Cd6S2Se3Te in P31m, no. 157 by Stillinger-Weber (force field) → volume per atom 27.6 Å^3/atom
PtHf3 in P6_3/mmc, no. 194 by DFT-PBEsol → enthalpy of formation -0.38 eV atom⁻¹
ordered In0.5Al0.5Sb in P3m1, no. 156, +2% [11-20] uniaxial strain by PET-OMAD-S (machine-learned potential) (remark: without LO-TO splitting) → top zone-centre optical mode 296 cm^-1
Al2FeLa3O9 in P4/mmm, no. 123, +2% [001] uniaxial strain by DFT-PBEsol → length of lattice vector a 3.767 Å, c-axis length 11.64 Å, ρ 6.741 g/cm^3, nearest-neighbor distance averaged over all atoms 2.047 Å, minimum first-shell coordination distance d_min of Fe 1.883 Å, longest Fe bond length in the first coordination shell 1.979 Å
ordered Na0.75Li0.25Cl0.75I0.25 in R3m, no. 160, under biaxial strain of +2% in the (0001) plane, other dimensions fixed by DFT-PBEsol → effective mass of electrons 0.38 mₑ
AlMn in Pm-3m, no. 221 by DFT-PBE (remark: doubtful: it includes the strain energy of another functional's geometry) → enthalpy of formation -0.22 eV atom⁻¹; vs measured: AlMn (phase not stated): formation enthalpy -43.4 kJ/mol, or -0.225 eV/atom
GaCoNa2O4 in C2/m, no. 12, ε = +2.4% along [010], all other strain components zero by DFT-PBEsol (remark: without LO-TO splitting) → top zone-centre optical mode 552 cm^-1
AlCrF5 in Immm, no. 71 by DFT-PBEsol → ρ 3.473 g/cm^3, nearest-neighbor distance averaged over all atoms 1.820 Å, length of lattice vector a 3.609 Å, cell length b 6.194 Å, c-axis length 7.443 Å, Cr-site bond length averaged over the 2 nearest neighbours 1.929 Å
Ge2Si in C2/m, +1% biaxial strain in the (010) plane by GFN1-xTB (tight binding) (remark: doubtful: the gap is so narrow that the bands may be crossed or inverted) → calculated energy gap 0.08 eV
AlMn2V in P4_2/mmc, no. 131 by MACE-MPA-0 (machine-learned potential) → speed of sound (shear waves, polycrystal) 4.099 km s⁻¹, Debye temperature Θ_D from the average sound velocity 585.8 K
AlSbO4 in P3_121, no. 152, under 1.5 GPa by DFT-PBE → relative volume variation -6.252 %
ordered Ge0.125Si0.875 in Pmm2, no. 25 by Tersoff (force field) (remark: without LO-TO splitting) → top zone-centre optical mode 531 cm^-1